Computed values

Crystal & Space group & Case & Functional & Remark & Result & measured \\
\hline
protoenstatite (MgSiO$_3$) & - & (010) plane strained biaxially by -4.5% & HSE06@PBE & - & theoretical band-gap energy 6.9 eV & unstrained MgSiO3 (enstatite, Pbca): band gap = 8.8 eV (300 K, normal-incidence specular reflectance) \\
ZrHfO$_4$ & #123 & - & LDA & - & total (electronic + ionic) dielectric constant 36 & Hf0.5Zr0.5O2 (alloy, mixed orthorhombic/tetragonal): static permittivity = 61 (298 K, 10 nm ALD film, oxygen-deficient (0.1 s ozone dose), 1 kHz, zero bias, small-signal capacitance) \\
VZn3 & Pm-3m & -4.5% biaxial strain in the (001) plane & PBE & - & crystal density 7.733 g cm⁻³; mean NN distance 2.582 angstrom; smallest first-neighbour distance of vanadium 2.582 angstrom; distance from vanadium to the furthest atom in its first coordination sphere 2.700 angstrom; strain along the (001) plane normal 4.017 % & - \\
SnTi$_3$ & #221 & under uniaxial strain of +1.5% in the [001] direction, other dimensions fixed & PBE & without LO-TO splitting & top zone-centre optical mode 236 cm⁻¹ & - \\
CrCuBa$_4$O$_6$ & #63 & - & PBE+U & - & magnetic moment per atom 0.0 μB per atom & - \\
TiSiO$_4$ & #65 & (010) plane strained biaxially by +1% & AM05 & - & theoretical minimum direct band gap 1.093 eV & - \\
BiSbTe$_3$ & #156 & - & HSE06@PBE & - & theoretical band-gap energy 0.5 eV & - \\
RuPdSi & #189 & (0001) plane strained biaxially by -1% & PBEsol & - & strain along the (0001) plane normal 1.455 % & - \\
SnCuGd & #186 & +2% axial strain in the [1$\bar{1}$00] direction & PBEsol & doubtful & mean density of states in a window of roughly ±0.2 eV centred on E$_F$ 0.208 states/eV per atom; spin polarization around the Fermi energy 27.45 % & - \\
ZrPN3 & Amm2 & - & PET-MAD-S 1.6 (machine-learned potential) & - & atomic volume 15 A^3/atom & - \\
CdPbSe$_2$ & #156 & - & HSE06@PBE & - & theoretical minimum direct band gap 2.201 eV & - \\
NbAlO$_4$ & #4 & - & r2SCAN & doubtful: it includes the strain energy of another functional's geometry & enthalpy of formation -3.0 eV atom⁻¹ & - \\
LuGa2AlO6 & Cm & +3% biaxial strain in the (001) plane, other dimensions held & PBE+D3(BJ) & - & theoretical minimum direct band gap 2.064 eV & - \\
ScSbSeTe$_2$ & - & 2D form, in-plane strain: +2.4%, biaxial & PBE & doubtful & E$_{vac}$ − E$_{VBM}$ 5.9 eV & - \\
Ti$_2$SrBaO$_6$ & #123 & -0.5% axial strain in the [001] direction & PBE & - & conduction-band effective mass 0.60 m_0 & - \\
CdPbBr$_4$ & - & 2D form & PBEsol & - & conduction-band effective mass 0.53 m_0 & - \\